Computed values

HSE06 hybrid DFT gives SrYAu2Zn2 in C2/m, No. 12 a density of electronic states g(E) within roughly 0.4 eV on either side of the Fermi level of 0.552 states/eV per atom. r2SCAN meta-GGA predicts that a neutral vacancy on the Al sublattice (V_Al) in Ca6ZnAl in C2/m, No. 12 (32-atom cell) has a density of electronic states g(E) within roughly 0.4 eV on either side of the Fermi level of 0.859 states/eV per atom. GGA-PBEsol gives a Si substitutional on Al (Si_Al) (next to 8 Al and 2 Ga) in AlGa in Amm2, No. 38 (1 in 15) a density of electronic states g(E) within roughly 0.4 eV on either side of the Fermi level of 0.387 states/eV per atom. HSE06 hybrid DFT gives La3FeC3 in Cmcm, No. 63 a density of electronic states g(E) within roughly 0.4 eV on either side of the Fermi level of 0.322 states/eV per atom, a degree of spin polarisation around E_F of 9.09 % and a largest local magnetic moment (spin contribution) of 1.754 μ_B. HSE06 hybrid DFT predicts that a neutral vacancy on the Pt sublattice (V_Pt) (site 2 of 4) in Hf2Pt9Ga in P4/mmm, No. 123 (24-atom cell) has a density of electronic states g(E) within roughly 0.4 eV on either side of the Fermi level of 0.305 states/eV per atom. r2SCAN meta-GGA predicts that neutral interstitial Zr (Zr_i) in HfZr2O in Pnna, No. 52 (32-atom cell) has a density of electronic states g(E) within roughly 0.4 eV on either side of the Fermi level of 0.557 states/eV per atom. mBEEF gives OsOCl2 in Immm, No. 71 a density of electronic states g(E) within roughly 0.4 eV on either side of the Fermi level of 0.194 states/eV per atom. r²SCAN+SOC gives a neutral vacancy on the Ti sublattice (v_Ti) (site 2 of 2) in HfTi2VSi8 in P1, No. 1 (36-atom cell) a density of electronic states g(E) within roughly 0.4 eV on either side of the Fermi level of 0.309 states/eV per atom. r2SCAN meta-GGA predicts that a neutral Mg-on-La antisite (site 2 of 4) in MgLa9Sn2 in P4/mmm (24-atom cell) has a density of electronic states g(E) within roughly 0.4 eV on either side of the Fermi level of 1.194 states/eV per atom. DFT-LDA predicts that La2AgAl7 in P4mm has a density of electronic states g(E) within roughly 0.4 eV on either side of the Fermi level of 0.404 states/eV per atom. GGA-PBEsol predicts that Ga substituting for Zn (site 3 of 3) in Zn12In in I4/mmm (8.33% Ga) has a density of electronic states g(E) within roughly 0.4 eV on either side of the Fermi level of 0.309 states/eV per atom. r2SCAN meta-GGA predicts that a Mg substitutional on Mn (Mg_Mn) in VMnFeGa in F-43m, No. 216 (1 in 8) (remark: doubtful) has a density of electronic states g(E) within roughly 0.4 eV on either side of the Fermi level of 0.638 states/eV per atom, a degree of spin polarisation around E_F of -26.59 %, a total magnetization of the cell of 31.03 μ_B and a largest local magnetic moment (spin contribution) of 3.538 μ_B.